crystal  symmetry  system  theory  remark  result
CdHgZnTe3  Imm2  -  Stillinger-Weber (force field)  -  lowest optical phonon at the zone centre (negative if imaginary) 48.45 cm⁻¹
Al2InP2As  Imm2, No. 44  neutral vacant As site (Va_{As}), 30-atom supercell, referenced to the pure elements  GGA-PBEsol  -  formation energy 2.74 eV
Mo2WReP4I4  Pm, No. 6  -  r2SCAN+D3(BJ)  -  mean distance from W to its 8 nearest neighbours 2.701 Å; mean distance from Re to its 8 nearest neighbours 2.697 Å
SnGe4C  P3m1, No. 156  (11-20)-oriented surface, t_film = 5.9 Å  optB88-vdW  -  work function 4.51 eV
Al3Ni2Pt  Cmmm, No. 65  Ga on the Al site (Ga_{Al}) (14-fold site), 16.7% Ga substitution  GGA-PBEsol  -  lattice constant a 4.134 Å; lattice constant b 12.38 Å; lattice constant c 2.975 Å; mean distance from the doped site to its 14 nearest neighbours 2.717 Å; change in volume per atom 0.176 %
3R-Ta2CS2  R-3m, No. 166  I on the S site (I_{S}), site fraction 1/14  LDA  -  density of states within about 0.4 eV of the Fermi level 0.268 states/eV per atom
WHfO4  P21/c, No. 14  (001)-oriented surface, t_film = 5.1 Å  PET-OMat-S (machine-learned potential)  -  surface energy 1.37 J/m²
CoWP  Pnma  (001) surface, 6.7 Å film  r²SCAN  doubtful: it includes the strain energy of another functional's geometry  surface energy 2.58 J/m²
Ga6AsSb5  Pmm2, No. 25  In on the Ga site (In_{Ga}) (site 1 of 4), site fraction 1/12  PW91  doubtful: it includes the strain energy of another functional's geometry  substitution energy 0.17 eV
CoMn  P-6m2, No. 187  (11-20)-oriented surface, t_film = 6.1 Å  SevenNet-l3i5 (machine-learned potential)  -  surface energy 2.89 J/m²
WK2O4  C2/m, No. 12  neutral vacant W site (Va_{W}), 28-atom supercell, referenced to the pure elements  GGA-PBE  doubtful: it includes the strain energy of another functional's geometry  formation energy 16.10 eV
BiSbI6  -  free-standing 2D crystal  GGA-PBE  -  electron affinity 4.03 eV